Calculations on Fe6Co (C2/m) (-1.5% uniaxial strain along [001]) with GGA-PBE yield an a of 16.40 Å, a lattice parameter b of 4.035 Å, a c-axis lattice parameter of 2.425 Å, a calculated density of 8.197 g/cm³, an average nearest-neighbor distance ⟨dNN⟩ of 2.425 Å and a minimum first-shell coordination distance d_min of Co of 2.425 Å.